With PBEsol, we obtain for the band of the C-O stretch of CO bonded to Ru (the lower in wavenumber of 2 such; one mode per cell) at the reacting site after the step O-H* + RuCpEt(CO)2 → O-Ru(C5H5)(CO)2* + C2H6 on OH-terminated α-cristobalite SiO2(101) with 4.9 single Si-OH groups per nm² (simulation cell of 1.6 nm²) (remark: such values missed their lab check in r2SCAN+rVV10; the product may have lower forms) a wave number (harmonic) of 1995 cm-1.